Task: estimate the r2SCAN+rVV10 result for Ge47Sb19Se34 glass (remark: a learned potential made the glass; this method failed its lab check; its conductivities tend to be low).
Answer: κAF at 600 K 0.194 W/mK

Task: estimate the r2SCAN+rVV10 result for H0.42C0.23N0.18Si0.17 glass (density 2.080 g/cm³) (remark: a learned potential made the glass; this method failed its lab check; its conductivities tend to be low).
Answer: κAF at 600 K 1.04 W/mK

Q: What does r2SCAN+rVV10 give for amorphous Nb35Ti35Zr30 oxide (remark: a learned potential made the glass; this method failed its lab check; its conductivities tend to be low)?
A: The κAF at 100 K is 0.458 W/mK, the κAF at 150 K is 0.648 W/mK, the κAF at 200 K is 0.785 W/mK, the κAF at 250 K is 0.883 W/mK, the κAF at 400 K is 1.05 W/mK and the κAF at 500 K is 1.10 W/mK.

Q: What does r2SCAN+rVV10 give for Ge0.5Se0.25S0.25 glass (remark: a learned potential made the glass; this method failed its lab check; its conductivities tend to be low)?
A: The κAF at 600 K is 0.229 W/mK.

Task: estimate the r2SCAN+rVV10 result for Hf0.51Sr0.34La0.15O1.585 glass (remark: a learned potential made the glass; this method failed its lab check; its conductivities tend to be low).
Answer: κAF at 600 K 0.762 W/mK

Q: What does r2SCAN+rVV10 give for amorphous Hf93Pb7 oxide (remark: a learned potential made the glass; this method failed its lab check; its conductivities tend to be low)?
A: The κAF at 600 K is 0.952 W/mK.

Task: estimate the r2SCAN+rVV10 result for Al0.48Ge0.4Zr0.12O1.76 glass (remark: a learned potential made the glass; this method failed its lab check; its conductivities tend to be low).
Answer: κAF at 600 K 1.16 W/mK

Q: What does r2SCAN+rVV10 give for Al0.69La0.31O1.5 glass (remark: a learned potential made the glass; this method failed its lab check; its conductivities tend to be low)?
A: The κAF at 600 K is 1.08 W/mK.